First-principles data

* AgHg2InTe4 (I-42m): DFT (LDA) bulk modulus 48 GPa
* triclinic Cd2SnPbPAs3 (P1): PET-OMAD-S (machine-learned potential) lowest optical phonon at the zone centre (negative if imaginary) 43.81 cm⁻¹